{"compound": "KHg2AlS4", "space_group": "I222, No. 23", "method": "r2SCAN+rVV10 shifted to the HSE06 gap", "long-wavelength refractive index": 2.29, "high-frequency relative permittivity": 5.24, "refractive index n (λ = 589 nm)": 2.42, "Δn (long-wavelength limit)": 0.365, "optical birefringence at 589 nm": 0.430, "direct-transition absorption onset at α = 1 × 10⁴ cm⁻¹ [eV]": 3.11}
{"compound": "KDyMgCl6", "space_group": "P-31c, No. 163", "method": "r2SCAN+rVV10 shifted to the HSE06 gap", "long-wavelength refractive index": 1.65, "high-frequency relative permittivity": 2.73, "refractive index n (λ = 589 nm)": 1.67, "Δn (long-wavelength limit)": 0.018, "optical birefringence at 589 nm": 0.019, "Abbe's number": 46}
{"compound": "NASICON-type NaSn2(PO4)3", "space_group": "R-3, No. 148", "method": "r2SCAN shifted to the HSE06 gap", "long-wavelength refractive index": 1.60, "high-frequency relative permittivity": 2.57, "refractive index n (λ = 589 nm)": 1.62, "Δn (long-wavelength limit)": 0.008, "optical birefringence at 589 nm": 0.007, "Abbe's number": 67}
{"compound": "Ag3(SO4)F", "space_group": "P-43m, No. 215", "method": "r2SCAN shifted to the HSE06 gap", "long-wavelength refractive index": 1.80, "high-frequency relative permittivity": 3.23, "refractive index n (λ = 589 nm)": 1.83, "Abbe's number": 38, "direct-transition absorption onset at α = 1 × 10⁴ cm⁻¹ [eV]": 3.85, "calculated onset–gap separation (E_onset − E_gap) [eV]": 1.26}
{"compound": "BiAs3S6", "space_group": "P2_1/m, No. 11", "method": "r2SCAN+rVV10 shifted to the HSE06 gap", "long-wavelength refractive index": 3.50, "high-frequency relative permittivity": 12.3, "refractive index n (λ = 589 nm)": 4.48, "Δn (long-wavelength limit)": 0.603, "optical birefringence at 589 nm": 1.547, "direct-transition absorption onset at α = 1 × 10⁴ cm⁻¹ [eV]": 1.69}
{"compound": "RbP4N7", "space_group": "Pnma", "method": "r2SCAN shifted to the HSE06 gap", "long-wavelength refractive index": 1.95, "high-frequency relative permittivity": 3.80, "refractive index n (λ = 589 nm)": 1.98, "Δn (long-wavelength limit)": 0.037, "optical birefringence at 589 nm": 0.041, "Abbe's number": 48}
{"compound": "LaTiTa3O11", "space_group": "C2, No. 5", "method": "r2SCAN shifted to the HSE06 gap", "long-wavelength refractive index": 2.15, "high-frequency relative permittivity": 4.61, "refractive index n (λ = 589 nm)": 2.21, "Δn (long-wavelength limit)": 0.062, "optical birefringence at 589 nm": 0.070, "Abbe's number": 27}
{"compound": "CsNiP3O9", "space_group": "R3, No. 146", "method": "r2SCAN+U shifted to the HSE06 gap", "long-wavelength refractive index": 1.54, "high-frequency relative permittivity": 2.39, "refractive index n (λ = 589 nm)": 1.56, "Δn (long-wavelength limit)": 0.019, "optical birefringence at 589 nm": 0.021, "Abbe's number": 73}